The 193Ir Mössbauer spectrum of WIr2Zn in P4/mmm was studied in r2SCAN meta-GGA, where its quadrupole splitting (Ir) equals 2.33 mm/s, its field gradient Vzz (Ir) equals 15.1 ×10²¹ V/m² and its field gradient's asymmetry (Ir) equals 0.00.
197Au Mössbauer spectroscopy of AuRhMg3 in #63 was studied in r2SCAN meta-GGA, where its quadrupole splitting (Au) equals -0.09 mm/s, its field gradient Vzz (Au) equals -0.76 ×10²¹ V/m² and its field gradient's asymmetry (Au) equals 0.68.
197Au Mössbauer spectroscopy of Au2La2Ca in #127 was studied in r2SCAN meta-GGA, where its quadrupole splitting (Au) equals 2.07 mm/s, its field gradient Vzz (Au) equals 19.2 ×10²¹ V/m² and its field gradient's asymmetry (Au) equals 0.31.
197Au Mössbauer spectroscopy of AuNiY2 in #11 was studied in r2SCAN meta-GGA, where its quadrupole splitting (Au) equals -2.25 mm/s, its field gradient Vzz (Au) equals -19.9 ×10²¹ V/m² and its field gradient's asymmetry (Au) equals 0.63.